Computed values

Formula & Space group & System & Method & Remark & Result \\
\hline
BaCu2Al & - & (10-10) film, about 7 Å thick (on the ordered crystal's own axes), with Co for the outermost Cu & r2SCAN & - & work function 2.9 eV \\
tetragonal Nb2MoRu & P4/mmm & neutral molybdenum-on-ruthenium antisite defect, relative to the pure elements, supercell of 32 atoms & PBEsol & - & defect formation energy 0.2 eV \\
trigonal NiAuIn2 & P-3m1 & (10-10) surface, film thickness 14.4 Å & r2SCAN & - & density of states within about 0.2 eV of the Fermi level 0.400 states/eV per atom \\
monoclinic CaLaAgSe3 & P2_1/m & neutral silver vacancy, relative to the pure elements, supercell of 24 atoms & r2SCAN & - & defect formation energy 0.9 eV \\
tetragonal Hf2PdCu & P4/mmm & hafnium-site molybdenum, 1 in every 16 substituted & GAM & - & density of states within about 0.4 eV of the Fermi level 0.887 states/eV per atom \\
CaBiO2I & I4mm & (100) surface, 8.0 Å film & LDA & - & theoretical smallest direct gap 2.186 eV \\
tetragonal FeNiZn2 & P4/mmm & nickel-site palladium, 1 in every 8 substituted & r2SCAN+rVV10 & - & density of states within about 0.4 eV of the Fermi level 0.480 states/eV per atom; spin polarisation near the Fermi level -37.49 %; net spin moment of the cell 20.04 μB; largest spin moment on one atom 2.814 μB \\
orthorhombic LaRhAgGa2 & Cmme & silver-site gold, 1 in every 6 substituted & PBEsol & - & density of states within about 0.4 eV of the Fermi level 0.543 states/eV per atom \\
monoclinic NaTaOCl4 & C2/m & two-dimensional (2D) nanosheet, 2-layer-thick film & rev-vdW-DF2 & doubtful: the cells may differ in a second way, such as a distortion that only some of them made, so their differences needn't come from the stated change & mean electron mass 1.04 m_e \\
Ca2AuN & Cmcm & (110) surface, 10.3 Å film & r2SCAN & - & surface energy 1.1 J/m2 \\
rhombohedral BaMo6Te8 & R-3 & neutral tellurium vacancy (4-fold site), cell size N_atoms = 30 & MS-PBEl & doubtful: the average over energy may be far from the value at the Fermi level itself, and can even change the other way & density of states within about 0.4 eV of the Fermi level 0.340 states/eV per atom \\
orthorhombic Ag2TlAsS4 & I222 & - & WC & doubtful: it includes the strain energy of another functional's geometry & energy of formation -0.1 eV/atom \\